Relaxed structures from a DFT study of these cases, among others:
- the reaction 1/2 Cl2(g) → Cl(surface) on initially bare cubic TaN(100), after adsorbing 1.3 Cl per nm²
- the reaction Cl(g) → Cl(surface) on initially bare cubic TaN(100), after adsorbing 1.3 Cl per nm²
- the reaction HCl(g) → Cl(surface) + 1/2 H2(g) on initially bare cubic TaN(100), after adsorbing 1.3 Cl per nm²
- the removal of one surface atom as TaCl(g) on initially bare cubic TaN(100), after adsorbing 1.3 Cl per nm²
- the removal of one surface atom as Ta(g) on bare cubic TaN(100)
- the reaction 1/2 Cl2(g) → Cl(surface) on initially bare cubic TaN(100), after adsorbing 2.6 Cl per nm²
- the reaction Cl(g) → Cl(surface) on initially bare cubic TaN(100), after adsorbing 2.6 Cl per nm²
- the reaction HCl(g) → Cl(surface) + 1/2 H2(g) on initially bare cubic TaN(100), after adsorbing 2.6 Cl per nm²

They can include metastable forms and reference structures, such as a clean host or a free molecule. Learned potentials proposed many of the starting structures, and made any amorphous part.

The starting surface (32 N and 32 Ta atoms), relaxed in r2SCAN+rVV10 with the first 32 atoms held:
64
Lattice="8.7743 0 0 0 8.7743 0 0 0 26" pbc="T T F"
N 0 0 2
Ta 2.194 0 2
N 4.387 0 2
Ta 6.581 0 2
Ta 0 2.194 2
N 2.194 2.194 2
Ta 4.387 2.194 2
N 6.581 2.194 2
N 0 4.387 2
Ta 2.194 4.387 2
N 4.387 4.387 2
Ta 6.581 4.387 2
Ta 0 6.581 2
N 2.194 6.581 2
Ta 4.387 6.581 2
N 6.581 6.581 2
Ta 0 0 4.194
N 2.194 0 4.194
Ta 4.387 0 4.194
N 6.581 0 4.194
N 0 2.194 4.194
Ta 2.194 2.194 4.194
N 4.387 2.194 4.194
Ta 6.581 2.194 4.194
Ta 0 4.387 4.194
N 2.194 4.387 4.194
Ta 4.387 4.387 4.194
N 6.581 4.387 4.194
N 0 6.581 4.194
Ta 2.194 6.581 4.194
N 4.387 6.581 4.194
Ta 6.581 6.581 4.194
N 4.256 0.131 6.383
N 8.643 0.131 6.383
N 2.325 2.062 6.383
N 6.712 2.062 6.383
N 4.255 4.518 6.383
N 8.643 4.518 6.383
N 2.325 6.449 6.383
N 6.712 6.449 6.383
Ta 0.116 2.31 6.458
Ta 4.504 2.31 6.457
Ta 2.077 4.27 6.456
Ta 6.465 4.271 6.458
Ta 0.117 6.697 6.456
Ta 4.503 6.697 6.457
Ta 2.078 8.658 6.458
Ta 6.464 8.657 6.457
Ta 2.173 2.211 8.44
Ta 6.563 2.215 8.441
Ta 0.015 4.364 8.441
Ta 4.41 4.369 8.44
Ta 2.176 6.604 8.44
Ta 6.56 6.599 8.44
Ta 0.023 8.757 8.441
Ta 4.402 8.752 8.441
N 2.206 0.014 8.784
N 6.591 0.013 8.773
N 4.376 2.181 8.775
N 8.762 2.18 8.782
N 2.204 4.4 8.772
N 6.593 4.401 8.783
N 4.375 6.567 8.781
N 8.764 6.568 8.774

The surface at one coverage (1 Cl, 32 N and 32 Ta atoms), relaxed in r2SCAN+rVV10 with the first 32 atoms held:
65
Lattice="8.7743 0 0 0 8.7743 0 0 0 26" pbc="T T F"
N 0 0 2
Ta 2.194 0 2
N 4.387 0 2
Ta 6.581 0 2
Ta 0 2.194 2
N 2.194 2.194 2
Ta 4.387 2.194 2
N 6.581 2.194 2
N 0 4.387 2
Ta 2.194 4.387 2
N 4.387 4.387 2
Ta 6.581 4.387 2
Ta 0 6.581 2
N 2.194 6.581 2
Ta 4.387 6.581 2
N 6.581 6.581 2
Ta 0 0 4.194
N 2.194 0 4.194
Ta 4.387 0 4.194
N 6.581 0 4.194
N 0 2.194 4.194
Ta 2.194 2.194 4.194
N 4.387 2.194 4.194
Ta 6.581 2.194 4.194
Ta 0 4.387 4.194
N 2.194 4.387 4.194
Ta 4.387 4.387 4.194
N 6.581 4.387 4.194
N 0 6.581 4.194
Ta 2.194 6.581 4.194
N 4.387 6.581 4.194
Ta 6.581 6.581 4.194
N 2.34 2.333 6.376
N 6.723 2.334 6.378
N 4.266 4.26 6.381
N 8.649 4.264 6.39
N 2.331 6.716 6.382
N 6.722 6.726 6.375
N 4.259 8.648 6.386
N 8.646 8.655 6.381
Ta 2.078 0.127 6.462
Ta 6.469 0.126 6.459
Ta 0.131 2.101 6.453
Ta 4.513 2.082 6.459
Ta 2.065 4.508 6.467
Ta 6.486 4.519 6.451
Ta 0.122 6.452 6.464
Ta 4.514 6.465 6.464
Ta 4.404 0.016 8.443
Ta 2.174 2.156 8.435
Ta 6.551 2.163 8.434
Ta 4.381 4.412 8.437
Ta 2.174 6.559 8.44
Ta 6.542 6.561 8.434
Ta 0.021 8.772 8.436
Ta 0.043 4.426 8.608
N 8.76 2.182 8.69
N 2.234 4.36 8.726
N 6.569 4.374 8.686
N 8.748 6.619 8.719
N 4.373 2.204 8.766
N 4.367 6.593 8.777
N 2.206 8.755 8.775
N 6.592 8.761 8.768
Cl 0.013 4.404 11.023

The surface at one coverage (2 Cl, 32 N and 32 Ta atoms), relaxed in r2SCAN+rVV10 with the first 32 atoms held:
66
Lattice="8.7743 0 0 0 8.7743 0 0 0 26" pbc="T T F"
N 0 0 2
Ta 2.194 0 2
N 4.387 0 2
Ta 6.581 0 2
Ta 0 2.194 2
N 2.194 2.194 2
Ta 4.387 2.194 2
N 6.581 2.194 2
N 0 4.387 2
Ta 2.194 4.387 2
N 4.387 4.387 2
Ta 6.581 4.387 2
Ta 0 6.581 2
N 2.194 6.581 2
Ta 4.387 6.581 2
N 6.581 6.581 2
Ta 0 0 4.194
N 2.194 0 4.194
Ta 4.387 0 4.194
N 6.581 0 4.194
N 0 2.194 4.194
Ta 2.194 2.194 4.194
N 4.387 2.194 4.194
Ta 6.581 2.194 4.194
Ta 0 4.387 4.194
N 2.194 4.387 4.194
Ta 4.387 4.387 4.194
N 6.581 4.387 4.194
N 0 6.581 4.194
Ta 2.194 6.581 4.194
N 4.387 6.581 4.194
Ta 6.581 6.581 4.194
N 2.356 2.349 6.368
N 6.734 2.337 6.38
N 4.274 4.278 6.38
N 8.658 4.275 6.393
N 2.347 6.727 6.38
N 6.744 6.732 6.369
N 4.271 8.664 6.392
N 8.662 8.664 6.381
Ta 2.105 0.145 6.457
Ta 6.462 0.128 6.467
Ta 0.148 2.107 6.46
Ta 4.524 2.077 6.46
Ta 2.075 4.518 6.465
Ta 6.491 4.528 6.455
Ta 0.138 6.462 6.462
Ta 4.534 6.495 6.462
Ta 8.767 0.001 8.434
Ta 2.157 2.158 8.431
Ta 6.556 2.158 8.438
Ta 4.379 4.393 8.433
Ta 2.168 6.547 8.438
Ta 6.544 6.548 8.432
Ta 4.441 0.037 8.621
Ta 0.054 4.427 8.62
N 4.362 2.231 8.702
N 8.754 2.184 8.691
N 2.238 4.358 8.722
N 6.572 4.368 8.676
N 4.366 6.571 8.694
N 8.749 6.618 8.705
N 6.627 8.746 8.725
N 2.186 8.754 8.679
Cl 4.408 0.03 11.012
Cl 0.02 4.417 11.011

The surface at one coverage (4 Cl, 32 N and 32 Ta atoms, net moment 1.8 μB), relaxed in r2SCAN+rVV10 with the first 32 atoms held:
68
Lattice="8.7743 0 0 0 8.7743 0 0 0 26" pbc="T T F"
N 0 0 2
Ta 2.194 0 2
N 4.387 0 2
Ta 6.581 0 2
Ta 0 2.194 2
N 2.194 2.194 2
Ta 4.387 2.194 2
N 6.581 2.194 2
N 0 4.387 2
Ta 2.194 4.387 2
N 4.387 4.387 2
Ta 6.581 4.387 2
Ta 0 6.581 2
N 2.194 6.581 2
Ta 4.387 6.581 2
N 6.581 6.581 2
Ta 0 0 4.194
N 2.194 0 4.194
Ta 4.387 0 4.194
N 6.581 0 4.194
N 0 2.194 4.194
Ta 2.194 2.194 4.194
N 4.387 2.194 4.194
Ta 6.581 2.194 4.194
Ta 0 4.387 4.194
N 2.194 4.387 4.194
Ta 4.387 4.387 4.194
N 6.581 4.387 4.194
N 0 6.581 4.194
Ta 2.194 6.581 4.194
N 4.387 6.581 4.194
Ta 6.581 6.581 4.194
Ta 2.105 0.173 6.399
Ta 4.564 2.106 6.401
N 2.38 2.369 6.372
N 6.761 2.377 6.37
N 4.324 4.298 6.426
N 8.685 4.325 6.426
Ta 6.492 4.56 6.4
Ta 0.177 6.494 6.401
N 2.374 6.764 6.37
N 6.767 6.757 6.372
N 4.298 8.712 6.426
N 8.71 8.685 6.426
Ta 6.522 0.158 6.486
Ta 0.16 2.134 6.487
Ta 2.135 4.545 6.486
Ta 4.547 6.521 6.487
Ta 6.556 2.139 8.428
Ta 2.138 2.172 8.429
Ta 2.168 6.526 8.428
Ta 6.525 6.56 8.429
N 4.38 2.202 8.528
N 6.591 4.38 8.529
N 8.767 6.59 8.529
N 2.204 8.768 8.529
Ta 8.73 0.106 8.644
Ta 0.104 4.336 8.644
Ta 4.342 4.494 8.644
Ta 4.491 8.723 8.644
N 8.733 2.23 8.734
N 2.231 4.348 8.731
N 4.346 6.617 8.734
N 6.619 8.735 8.731
Cl 4.323 0.138 10.979
Cl 4.529 4.32 10.979
Cl 8.711 4.525 10.979
Cl 0.141 8.708 10.979

The surface at one coverage (6 Cl, 32 N and 32 Ta atoms, net moment 1.9 μB), relaxed in r2SCAN+rVV10 with the first 32 atoms held:
70
Lattice="8.7743 0 0 0 8.7743 0 0 0 26" pbc="T T F"
N 0 0 2
Ta 2.194 0 2
N 4.387 0 2
Ta 6.581 0 2
Ta 0 2.194 2
N 2.194 2.194 2
Ta 4.387 2.194 2
N 6.581 2.194 2
N 0 4.387 2
Ta 2.194 4.387 2
N 4.387 4.387 2
Ta 6.581 4.387 2
Ta 0 6.581 2
N 2.194 6.581 2
Ta 4.387 6.581 2
N 6.581 6.581 2
Ta 0 0 4.194
N 2.194 0 4.194
Ta 4.387 0 4.194
N 6.581 0 4.194
N 0 2.194 4.194
Ta 2.194 2.194 4.194
N 4.387 2.194 4.194
Ta 6.581 2.194 4.194
Ta 0 4.387 4.194
N 2.194 4.387 4.194
Ta 4.387 4.387 4.194
N 6.581 4.387 4.194
N 0 6.581 4.194
Ta 2.194 6.581 4.194
N 4.387 6.581 4.194
Ta 6.581 6.581 4.194
N 2.344 1.999 6.348
N 4.265 0.089 6.414
N 8.689 0.112 6.43
N 6.736 2.085 6.426
Ta 0.144 2.302 6.412
Ta 2.106 4.216 6.41
Ta 6.464 4.252 6.427
N 4.289 4.503 6.408
N 8.675 4.475 6.433
N 2.349 6.404 6.355
N 6.713 6.445 6.43
Ta 4.553 6.7 6.403
Ta 2.078 8.597 6.368
Ta 4.528 2.28 6.47
Ta 0.115 6.662 6.503
Ta 6.495 8.67 6.507
Ta 2.183 2.259 8.406
Ta 2.115 6.601 8.415
N 2.193 0.015 8.461
N 8.771 2.204 8.534
N 2.207 4.434 8.549
N 4.382 6.568 8.501
Ta 4.45 0.043 8.626
Ta 4.371 4.299 8.621
N 6.59 4.39 8.574
N 6.615 0.023 8.732
N 4.335 2.162 8.677
Ta 6.51 2.171 8.693
Ta 0.061 4.437 8.666
Ta 6.595 6.644 8.693
N 8.751 6.562 8.724
Ta 8.758 8.69 8.658
Cl 0.359 0.041 10.948
Cl 4.052 4.42 10.926
Cl 4.031 8.703 10.916
Cl 6.565 2.223 10.983
Cl 0.338 4.325 10.965
Cl 6.558 6.55 10.983

The surface at one coverage (8 Cl, 32 N and 32 Ta atoms, net moment 1.7 μB), relaxed in r2SCAN+rVV10 with the first 32 atoms held:
72
Lattice="8.7743 0 0 0 8.7743 0 0 0 26" pbc="T T F"
N 0 0 2
Ta 2.194 0 2
N 4.387 0 2
Ta 6.581 0 2
Ta 0 2.194 2
N 2.194 2.194 2
Ta 4.387 2.194 2
N 6.581 2.194 2
N 0 4.387 2
Ta 2.194 4.387 2
N 4.387 4.387 2
Ta 6.581 4.387 2
Ta 0 6.581 2
N 2.194 6.581 2
Ta 4.387 6.581 2
N 6.581 6.581 2
Ta 0 0 4.194
N 2.194 0 4.194
Ta 4.387 0 4.194
N 6.581 0 4.194
N 0 2.194 4.194
Ta 2.194 2.194 4.194
N 4.387 2.194 4.194
Ta 6.581 2.194 4.194
Ta 0 4.387 4.194
N 2.194 4.387 4.194
Ta 4.387 4.387 4.194
N 6.581 4.387 4.194
N 0 6.581 4.194
Ta 2.194 6.581 4.194
N 4.387 6.581 4.194
Ta 6.581 6.581 4.194
N 0.169 4.577 6.326
N 0.014 0.077 6.406
N 4.443 0.227 6.389
N 2.043 2.09 6.388
Ta 8.662 2.395 6.428
Ta 2.331 4.269 6.431
Ta 6.737 4.385 6.449
N 4.518 4.573 6.422
N 2.161 6.524 6.409
N 6.585 6.545 6.39
Ta 4.42 6.761 6.435
Ta 2.331 8.733 6.446
N 6.485 2.163 6.473
Ta 4.247 2.381 6.454
Ta 6.53 8.684 6.467
Ta 8.72 6.663 6.709
N 6.595 0.121 8.515
N 8.74 2.173 8.533
N 6.543 4.309 8.534
Ta 8.652 4.288 8.479
N 4.271 6.585 8.508
Ta 0.002 0.005 8.603
N 2.211 0.044 8.595
N 4.43 2.221 8.642
Ta 2.352 2.273 8.594
N 2.17 4.462 8.56
Ta 4.481 4.52 8.639
Ta 2.063 6.633 8.592
Ta 4.431 8.627 8.601
N 8.543 6.537 8.732
Ta 6.464 2.201 8.776
Ta 8.604 6.698 10.686
Cl 2.367 2.288 10.93
Cl 4.553 4.695 10.937
Cl 4.517 8.523 10.919
Cl 6.467 2.195 11.049
Cl 8.691 4.307 10.98
Cl 0.052 0.243 11.065
Cl 2.132 6.59 11.101
Cl 6.913 6.681 12.233

The surface at one coverage (12 Cl, 32 N and 32 Ta atoms, net moment 1.5 μB), relaxed in r2SCAN+rVV10 with the first 32 atoms held:
76
Lattice="8.7743 0 0 0 8.7743 0 0 0 26" pbc="T T F"
N 0 0 2
Ta 2.194 0 2
N 4.387 0 2
Ta 6.581 0 2
Ta 0 2.194 2
N 2.194 2.194 2
Ta 4.387 2.194 2
N 6.581 2.194 2
N 0 4.387 2
Ta 2.194 4.387 2
N 4.387 4.387 2
Ta 6.581 4.387 2
Ta 0 6.581 2
N 2.194 6.581 2
Ta 4.387 6.581 2
N 6.581 6.581 2
Ta 0 0 4.194
N 2.194 0 4.194
Ta 4.387 0 4.194
N 6.581 0 4.194
N 0 2.194 4.194
Ta 2.194 2.194 4.194
N 4.387 2.194 4.194
Ta 6.581 2.194 4.194
Ta 0 4.387 4.194
N 2.194 4.387 4.194
Ta 4.387 4.387 4.194
N 6.581 4.387 4.194
N 0 6.581 4.194
Ta 2.194 6.581 4.194
N 4.387 6.581 4.194
Ta 6.581 6.581 4.194
Cl 6.566 2.156 6.629
Cl 0.02 4.388 6.649
Cl 4.378 4.388 6.632
Cl 6.567 6.618 6.63
Cl 0.003 8.773 6.617
Cl 4.388 0.001 6.69
Cl 2.207 2.207 6.663
Cl 2.207 6.568 6.664
N 6.634 4.389 8.841
N 2.265 0.001 8.997
N 8.717 2.167 9.036
N 8.719 6.607 9.046
Ta 0.112 0.005 9.127
Ta 6.613 2.346 9.11
Ta 4.513 4.388 9.148
Ta 6.615 6.431 9.111
N 6.604 0 9.2
Ta 2.11 2.085 9.19
N 4.408 2.219 9.214
N 2.219 4.388 9.201
Ta 8.74 4.382 9.171
N 4.409 6.556 9.215
Ta 2.111 6.69 9.195
Ta 4.417 0.001 9.299
Ta 6.562 4.388 11.087
N 0.007 0 11.158
Ta 6.503 -0.001 11.207
N 6.612 2.176 11.2
Ta 2.136 4.389 11.207
N 4.386 4.387 11.199
N 6.614 6.599 11.202
Ta 2.243 8.769 11.176
Ta 0.129 2.329 11.28
Ta 0.13 6.448 11.286
Ta 4.399 2.035 11.403
N 2.297 2.212 11.399
N 2.299 6.559 11.409
Ta 4.401 6.74 11.405
N 8.753 4.39 11.463
N 4.362 0.001 11.659
Cl 8.737 2.011 13.631
Cl 8.738 6.773 13.635
Cl 4.66 2.447 13.71
Cl 4.668 6.327 13.711

The surface at one coverage (16 Cl, 32 N and 32 Ta atoms, net moment 1.6 μB), relaxed in r2SCAN+rVV10 with the first 32 atoms held:
80
Lattice="8.7743 0 0 0 8.7743 0 0 0 26" pbc="T T F"
N 0 0 2
Ta 2.194 0 2
N 4.387 0 2
Ta 6.581 0 2
Ta 0 2.194 2
N 2.194 2.194 2
Ta 4.387 2.194 2
N 6.581 2.194 2
N 0 4.387 2
Ta 2.194 4.387 2
N 4.387 4.387 2
Ta 6.581 4.387 2
Ta 0 6.581 2
N 2.194 6.581 2
Ta 4.387 6.581 2
N 6.581 6.581 2
Ta 0 0 4.194
N 2.194 0 4.194
Ta 4.387 0 4.194
N 6.581 0 4.194
N 0 2.194 4.194
Ta 2.194 2.194 4.194
N 4.387 2.194 4.194
Ta 6.581 2.194 4.194
Ta 0 4.387 4.194
N 2.194 4.387 4.194
Ta 4.387 4.387 4.194
N 6.581 4.387 4.194
N 0 6.581 4.194
Ta 2.194 6.581 4.194
N 4.387 6.581 4.194
Ta 6.581 6.581 4.194
Cl 4.397 0.01 6.644
Cl 2.203 2.203 6.643
Cl 0.01 4.397 6.645
Cl 6.59 6.59 6.643
Cl 6.567 2.18 6.665
Cl 4.373 4.373 6.664
Cl 2.18 6.567 6.665
Cl 8.76 8.76 6.664
N 8.773 2.191 8.998
N 6.578 4.386 8.999
N 4.385 6.579 8.997
N 2.191 8.773 8.998
Ta 0.057 0.056 9.172
Ta 2.098 2.098 9.157
Ta 6.635 2.248 9.174
Ta 8.677 4.29 9.156
Ta 4.443 4.444 9.172
Ta 6.484 6.486 9.157
Ta 2.248 6.636 9.174
Ta 4.29 8.677 9.156
N 4.355 2.163 9.255
N 2.162 4.356 9.255
N 8.742 6.55 9.255
N 6.549 8.743 9.255
N 2.19 2.192 11.224
N 8.772 4.386 11.227
N 6.577 6.578 11.224
N 4.385 8.773 11.227
Ta 8.697 2.123 11.312
Ta 6.509 4.312 11.312
Ta 4.311 6.51 11.311
Ta 2.122 8.7 11.311
Ta 6.606 0.03 11.446
N 6.527 2.141 11.359
Ta 4.417 2.221 11.445
N 4.333 4.334 11.352
Ta 2.219 4.417 11.445
N 2.14 6.528 11.357
Ta 0.03 6.608 11.445
N 8.72 8.722 11.352
Cl 8.745 2.165 13.617
Cl 6.553 4.36 13.617
Cl 4.358 6.552 13.616
Cl 2.166 8.747 13.616
Cl 4.341 2.149 13.713
Cl 2.148 4.341 13.713
Cl 8.729 6.537 13.713
Cl 6.535 8.728 13.713
